Calculated properties

| Crystal | System | Method | Remark | Result |
|---|---|---|---|---|
| Rb–W pair (neutral atoms, isolated) | lowest state found, referenced to the free atoms | scalar-relativistic MP2 | not checked against measurements; lacks spin-orbit coupling, which matters here | potential energy of interaction with the atoms 1.8 Å apart 8.439 eV; potential energy of interaction with the atoms 2 Å apart 3.803 eV; potential energy of interaction with the atoms 2.2 Å apart 1.761 eV |
| gaseous SiH2(nPr) | name: dihydrido(propyl)silicon | PBE0-D3(BJ)//ωB97X-D3(BJ) | not checked against measurements | vertical ionization potential 8.01 eV; adiabatic IP 6.94 eV; vertical electron affinity 0.58 eV; vertical detachment energy (VDE) of the anion 1.58 eV |
| a-SiCN:H with 21 at.% H (modeled as Si46N32C26H28) | one CO molecule, guest in the most stable position of one cell, its centre 2.15 Å from the nearest atom of the empty glass, nearest guest–host pair O–H at 2.08 Å | rev-vdW-DF2 on r2SCAN+rVV10 geometries | not checked against measurements; the glass is a bond-switching model; for the intact gas, which may also react with the glass | E_sol (vs. free gas, < 0 if bound) 0.18 eV |
| aqueous conversion of [CeF4(OH)(H2O)]²⁻ (octahedral, doublet) to [CeF4(OH)]²⁻ (trigonal bipyramidal, doublet) | equation balanced using liquid H2O | LC-ωPBE-D3(BJ)/SMD//B3LYP-D4 with no outer waters | not checked against measurements | Gibbs energy change under standard-state conditions at 25 °C -9.1 kJ/mol |
| reaction Ti(cyclo[CCHCHCHCH])Cl3* → TiCl3* + cyclo[CCHCHCHCH]* on Al-terminated γ-TiAl(110) | - | harmonic transition-state theory on rev-vdW-DF2 | this method missed its lab check on barriers | log₁₀ of the forward rate constant kf (s⁻¹) at 200 °C 7.1; log₁₀ of the forward rate constant kf (s⁻¹) at 300 °C 8.2; log₁₀ of the forward rate constant kf (s⁻¹) at 400 °C 8.9; base-10 logarithm of the per-site reverse rate constant in s⁻¹ at 300 °C and unit coverages 10.8 |
| dissociative electron attachment to gas-phase CuHF yielding CuH⁻ + F | - | r2SCAN-D4//ωB97X-D3(BJ) | not checked against measurements | 0 K thermochemical limit for the reaction 2.94 eV |
| polar orthorhombic (Pca21) HfO2 with Ce on 3.12% of the cation sites | stress-free, one quasi-random Hf31CeO64 cell | HSE06 on r2SCAN+rVV10 geometries | not checked against measurements | calculated energy gap (counting any defect levels) 4.07 eV |
| stack of α-In2Se3-type Ga2Se3 (fourfold side down), α-In2Se3-type Ga2Se3 (fourfold side up) and α-In2Se3-type Ga2Se3 (fourfold side down) (bottom to top) in AbBcA BcAaB AbBcA stacking | registry given bottom first, anions in caps | r2SCAN+rVV10 | not checked against measurements | difference in mean electrostatic potential at the atomic sites (layer 2 minus layer 1, counted from the bottom) 5.3 mV; interlayer charge transfer (electrons moving from layer 1 up to layer 2) -0.01 ×10¹² cm⁻²; difference in mean electrostatic potential at the atomic sites (layer 3 minus layer 2, counted from the bottom) -10.5 mV; interlayer charge transfer (electrons moving from layer 2 up to layer 3) 0.04 ×10¹² cm⁻² |
| clean (110) surface of tungsten | tris(dimethylamino)silane adsorbed, supercell area of 1.13 nm² | RPBE//r2SCAN+rVV10 | not checked against measurements | molecular ΔE_ads (negative for binding) 0.70 eV |
| 2H-molybdenum diselenide | interstitial Ta (Ta_i) | HSE06 | a lower state may be missing; spin-orbit coupling matters here, and is left out; less sure for a partly filled d or f shell; this method missed its lab check | (+2/-1) defect level above the top of the valence band 0.93 eV; (+2/-1) defect level below the bottom of the conduction band 0.49 eV |
| aqueous equilibrium [WOF5]⁻ + HF ⇌ [WF6(OH)]⁻ | - | r2SCAN-D4/SMD//B3LYP-D4 with no outer waters | not checked against measurements, and ωB97M-V/SMD's mean absolute error on binding constants is 8.1 log units | log K at 25 °C -8.7 |
| substrate-free ZrO2 film 6 cation layers thick, cut parallel to the (001) plane of the monoclinic P21/c crystal | H2O adsorbed on both faces, 3 per 27 Å² on each | r2SCAN+rVV10 | not checked against measurements; some molecules are loosely bound and turn easily; sensitive to the arrangement of H | avg. O bond length (O CN = 3, lower-E_vac side) 2.09 Å; mean net Bader charge of O with 3 nearest-neighbor cations at the face with the lower E_vac -1.30 e; average cation–OH bond length for OH coordinated to 1 cation on the lower-vacuum-level face 2.16 Å; atoms-in-molecules (AIM) charge averaged over OH species bonded to 1 cation on the face with the lower-lying vacuum level -0.70 e; mean bond distance of OH bridging 2 cations on the side with the lower vacuum level 2.16 Å; mean q_Bader of OH bound to 2 cations (face with lower E_vac) -0.68 e |
| acetylacetone (enol) adsorbed on bare monoclinic HfO2(001) | coverage 0.95 per nm², intact | r2SCAN+rVV10 | the surface is metastable, as it has a lower form; at best metastable, as a reacted form is lower in r2SCAN+rVV10; a bond of the surface opens | q_ads (Bader, net) -0.09 e; VL shift upon adsorption -0.56 eV |
| non-crystalline Al2O3 with 7.2 surface OH groups per square nanometer | reaction MoCl5 → MoCl4* + Cl* at a full inhibitor layer of HCOOH (bound by HCOOH + OH* → CHO2* + H2O; 4.5 per nm²), less one molecule per cell,, supercell area of 1.11 nm² | r2SCAN+rVV10 | not checked against measurements; one patch of a glass that a learned potential made; the slab has a lower form | final-state energy with products adsorbed, relative to reactants at infinite separation 0.39 eV |
| dissociation of adsorbed Al(CH3)3Cl into adsorbed Al(CH3)2Cl and CH3 on the Al-terminated RuAl(100) surface | - | harmonic transition-state theory on rev-vdW-DF2 | this method missed its lab check on barriers; only an estimate, as no saddle converged | base-10 logarithm of the per-site reverse rate constant in s⁻¹ at 300 °C and unit coverages 7.1 |
| isolated slab with 6 metal-atom layers built from bulk antipolar Pbca Hf0.5Zr0.5O2 in the (010) orientation | indexed on a 10.0 × 5.2 × 5.1 Å cell, Hf and Zr in alternate planes, in-plane lattice relaxed, with areas as cut, bare | r2SCAN+rVV10 | not checked against measurements; the k-mesh can miss a band edge | ionization potential (IP) at the face with the higher vacuum level 8.29 eV; lower of the two faces' vacuum levels minus the valence band edge energy 7.46 eV; electron affinity referenced to the higher of the slab's two vacuum levels 4.75 eV; electron affinity (EA) on the lower-vacuum-level side 3.91 eV; calculated energy gap (counting any surface states) 3.55 eV |